Calculated properties

According to optB88-vdW//rev-vdW-DF2, Mo(C2H5)F3(ads) → MoF3(ads) + C2H5(ads) on Mo(110) (remark: the same calculation in rev-vdW-DF2 missed its lab check) has an E_TS − E_IS, with the adsorbed reactant as initial state of 0.48 eV.
According to r²SCAN+rVV10//rev-vdW-DF2, the reaction CH3CH2I* → C2H5* + I* on Ru(0001) (remark: the same calculation in rev-vdW-DF2 missed its lab check; further bonds break past the saddle) has an E_TS − E_IS, with the adsorbed reactant as initial state of 0.13 eV and a transition-state level on the energy profile, with the gas-phase reactant as zero of -1.51 eV.